crystal & symmetry & case & theory & remark & result \\
\hline
interstitial Sc impurity in hydrogenated silicon nitride dielectric (amorphous SiN:H, [H] = 20 at.%) & - & charge state q = +2, electron chemical potential at midgap, average over the cells' most stable sites & DD-PBE0 on r2SCAN geometries & not checked against measurements; the glass is a bond-switching model; the guest binds to a flaw of the glass in some cells & solution energy with a gas-phase Sc atom as reference -3.96 eV \\
a-In–Ga–Zn–O with cation ratio In:Ga:Zn = 2:3:1 & - & O atom (bonded to 1 In and 2 Ga; 3.79 Å from the defect) at an O vacancy holding one H (charge -1; as H on metal; the missing O was bonded to 1 In and 2 Ga; nearest metals In at 1.8 Å, Ga at 1.8 Å, Ga at 2.4 Å, Zn at 2.8 Å and In at 2.9 Å) & LAK on r2SCAN geometries & such values missed their lab check; a learned potential made the glass; metals trap two of the electrons, and in HSE06 such forms are almost never as stable as charge +1 & C_Q(¹⁷O) 5.43 MHz \\
pristine Mo(110) slab & - & band of the wag of CH2 bonded to two Mo and O (one mode per cell) at the reacting site after the step OMe* → H2C=O* + H* (earlier: OMe is adsorbed alone), cell area 1.1 nm² & PBEsol & such values missed their lab check in r2SCAN+rVV10; the product may have lower forms & harmonic normal-mode frequency 1140 cm-1 \\
cassiterite (SnO$_2$) & - & magnesium incorporated on the tin sublattice, charge state -1, 1 unpaired electron, free-carrier scattering neglected, directionally averaged & PBEsol (partly with r2SCAN force constants) + T-matrix and Boltzmann transport & the same calculation in r2SCAN missed its lab check on dopants that give free carriers; the defect's scattering is probably a little low; leaves out scattering by the defect's spin or reorientation; the change in the bonds probably reaches beyond the atoms calculated; sensitive to a small gap between the defect's levels & phononic thermal conductivity at room temperature with 1 × 10¹⁷ defects per cubic centimeter 38.3 W m-1 K-1; lattice thermal conductivity at room temperature for a defect concentration of 1 × 10¹⁸ cm⁻³ 38.2 W m-1 K-1; lattice thermal conductivity κ$_l$ (300 K, 1e19 defects/cm³) 36.4 W m-1 K-1; phonon thermal conductivity at room temperature and a defect density of 1 × 10²⁰ cm⁻³ 26.8 W m-1 K-1; lattice thermal conductivity κ$_L$ (300 K, 1e21 defects/cm³) 11.8 W m-1 K-1 \\
monolayer MoS2 & - & etch step O3(g) → O (on 1 S) + O2 (near the surface, with no covalent bond to it) (O3 breaking its O-O bond), 1.40 nm² cell & transition-state theory on rev-vdW-DF2//r2SCAN+rVV10 & not checked against measurements; a spin crossing wasn't calculated & common logarithm of the reaction frequency per free site in s⁻¹ at 25 °C, gas supplied at 1 Torr -3.1; common logarithm of the reaction frequency per free site in s⁻¹ at 250 °C, gas supplied at 1 Torr -0.5; common logarithm of the reaction frequency per free site in s⁻¹ at 600 °C, gas supplied at 1 Torr 1.1; log10 k (k in s⁻¹) at 25 °C, starting from the adsorbed state 3.7; log10 k (k in s⁻¹) at 250 °C, starting from the adsorbed state 7.6 \\
a-In-Ga-O (cation ratio In:Ga = 1:5) & - & Ga atom (bonded to 4 O; 3.25 Å from the defect) at an O vacancy holding one H (charge -1; as H on metal; the missing O was bonded to 3 Ga; nearest metals Ga at 1.9 Å, Ga at 2.1 Å, Ga at 2.2 Å, Ga at 3.2 Å and Ga at 3.3 Å) & HSE06 on r2SCAN geometries & such values missed their lab check; a learned potential made the glass; metals trap two of the electrons, and in HSE06 such forms are almost never as stable as charge +1 & ⁷¹Ga quadrupole coupling C_Q (eQV_zz/h) -17.4 MHz \\
α-quartz SiO$_2$(10$\bar{1}$0) surface with 7.6 vicinal Si-OH groups per nm² & - & etch step (*O)SiF3 + HF(g) → *OH + SiF4(g) (HF breaking the last Si-O back bond, with a neighbouring group of the surface as the proton's relay; once the site has reacted with 2 HF), 1.31 nm² surface cell & RPBE//r2SCAN+rVV10 & not checked against measurements; other bonds change too & relative energy of the separated products (separated reactants = 0) -0.45 eV; reaction energy before product desorption (relative to isolated reactants) -0.19 eV \\
HfO2 & Pca21 & Si on Hf's site next to Ti on Hf's site, charge 0, C1 symmetry, atom: the defect's Si, with 5 O as neighbours & r2SCAN & - & largest eigenvalue of the on-site force-constant matrix (all other atoms held fixed) 30.7 eV/Å²; self-force constant along the middle principal axis with the rest of the lattice frozen 25.1 eV/Å²; self-force constant along the softest principal axis with the rest of the lattice frozen 15.3 eV/Å² \\